Computed values

rhombohedral NaTlO2 [R-3m, no. 166], neutral sodium vacancy, 28-atom supercell by PBE+D3(BJ) → net spin moment of the cell 1 μB, largest spin moment on one atom 0.104 μB
trigonal GaAl2N3 [P3m1, no. 156], neutral aluminum vacancy (site 2 of 2), 24-atom supercell by revPBE (remark: doubtful: the moment doesn't fit the electron count, so bands are partly filled on this k-mesh) → net spin moment of the cell 2.795 μB, largest spin moment on one atom 0.651 μB